Computed values

bare (0001)-oriented Ru, band of the W-C stretch of C bonded to O and W (2 modes per cell) at the reacting site after the step W(CO)6 → W(CO)5* + CO*, lateral cell size 1.0 nm² by rev-vdW-DF2 (remark: such values missed their lab check in r2SCAN+rVV10; the product may have lower forms) -> ω_harm (intensity-weighted mean) 391 1/cm
bare (110)-oriented Mo, band of the antisymmetric Ta-Cl stretch of Cl bonded to Mo and Ta (mixed with the symmetric Mo-Cl stretch of Cl bonded to three Mo; one mode per cell) at the reacting site after the step TaCl5 → TaCl4* + Cl*, lateral cell size 1.1 nm² by r2SCAN+rVV10 (remark: such values missed their lab check in r2SCAN+rVV10; the product may have lower forms) -> harm. freq. 309 1/cm
clean Si0.25Ge0.75(001)-2×1, band of the wag of PH2 bonded to Si (one mode per cell) at the reacting site after the step PH3(g) → PH2* + H* (at the two atoms of one dimer (bare Si and bare Si)), 2.5 nm² cell by PBEsol (remark: the product may have lower forms) -> harm. freq. 604 1/cm
H-saturated Si0.5Ge0.5(100)-(2×1) with one H per dimerized surface atom, band of the rock of CH3 bonded to N (mixed with the rock of CH3 bonded to C; the lower in wavenumber of 2 such; 6 modes per cell) at the reacting site after the step Si-H* + Hf(NEtMe)4 → Si-Hf(NEtMe)3* + HNEtMe, lateral cell size 1.2 nm² by r2SCAN+rVV10 (remark: one random arrangement of the alloy; the product may have lower forms) -> ω_harm (intensity-weighted mean) 1110 1/cm, harmonic frequency with H replaced by D 886 1/cm
amorphous InGaZnO4 with 6.9 OH per nm², band of the symmetric C-H stretch of CH3 bonded to Si (the higher in wavenumber of 2 such; one mode per cell) at the reacting site after the step O-H* + O-SiMe2(NMe2)* → (O)2SiMe2* + HNMe2 (earlier: SiMe2(NMe2)2 binds at O-H and loses NMe2 as HNMe2), 1.2 nm² cell by r2SCAN+rVV10 (remark: such values missed their lab check in r2SCAN+rVV10; one small patch, and a learned potential made the glass; the product may have lower forms) -> harm. freq. 3018 1/cm, Morse-corrected vibrational frequency 2891 1/cm, harmonic frequency with H replaced by D 2168 1/cm
α-cristobalite SiO2(101) with 4.9 single silanols per nm², band of the N-C stretch of CH3 bonded to N (mixed with the C-C stretch of CH3 bonded to C; one mode per cell) at the reacting site before the step O-Hf(NEtMe)(OH)2* + H2O → O-Hf(OH)3* + HNEtMe (earlier: Hf(NEtMe)4 binds at O-H and loses NEtMe as HNEtMe, then H2O replaces the grafted group's NEtMe with OH, releasing HNEtMe (twice)), 1.6 nm² cell by PBEsol (remark: such values missed their lab check in r2SCAN+rVV10) -> harm. freq. 984 1/cm
rutile SnO2 (P42/mnm), N_O–Zn_Sn complex, charge +3, C1 symmetry, local vibrational mode: the 2nd highest of 3, an asymmetric O-N-O stretch by PBEsol at r2SCAN's lattice (remark: its lab check passed, but had no case like this) -> harm. freq. 1156 1/cm
HfZrO4 (Pc), La on Zr's site next to N on O's site, polar orthorhombic phase, Hf and Zr in alternate (001) planes, charge 0, at a 3-fold site of O, C1 symmetry, local vibrational mode: the only one, mainly a stretch of O-N by PBEsol at r2SCAN's lattice (remark: its lab check passed, but had no case like this; may lie within the host's longitudinal optical band) -> harm. freq. 805 1/cm
hydroxylated α-Al2O3(0001) slab bearing 15.3 bridging OH per square nanometer of surface, band of the skeletal bend at C bonded to O and Ru (mixed with the skeletal bend at Ru bonded to six C and O; the highest in wavenumber of 3 such; one mode per cell) at the reacting site after the step Ru(dmbd)(CO)3 → Ru(dmbd)(CO)2* + CO (dmbd = 2,3-dimethylbutadiene), lateral cell size 1.4 nm² by r2SCAN+rVV10 (remark: such values missed their lab check in r2SCAN+rVV10; the product may have lower forms) -> harm. freq. 606 1/cm
hydroxylated m-HfO2(001) surface at a bridging OH coverage of 7.6 nm⁻², band of the Hf-O stretch of O bonded to two Hf (mixed with the antisymmetric Hf-O stretch of O bonded to three Hf; skeletal bend at Hf bonded to Cl and four O; one mode per cell) at the reacting site after the step O-H* + (O)2HfCl2* → (O)3HfCl* + HCl (earlier: HfCl4 binds at O-H and loses Cl as HCl, then the grafted group loses Cl as HCl to another O-H; one surface proton had also moved), lateral cell size 1.1 nm² by PBEsol (remark: such values missed their lab check in r2SCAN+rVV10; the product may have lower forms; less sure, as it couples to atoms that were held) -> harm. freq. 555 1/cm
3C-SiC (F-43m), V_C–H_i complex, 3C polytype, charge 0, C2v symmetry, local vibrational mode: the 2nd highest of 2, a bend or wag of H across its bonds to Si and Si by PBEsol at r2SCAN's lattice -> harm. freq. 962 1/cm
β-Si3N4(0001) with 6.0 NH2 and 6.0 NH per nm², gain peak (mostly the bend of NH bonded to two Si; the higher in wavenumber of 2 such) in the infrared difference spectrum (after less before, reacting groups only, field normal to the surface, 20 cm-1 line width) of the step N-H* + SiCl4 → N-SiCl3* + HCl, 1.5 nm² cell by r2SCAN+rVV10 (remark: such values missed their lab check in r2SCAN+rVV10; the product may have lower forms) -> harm. freq. 1289 1/cm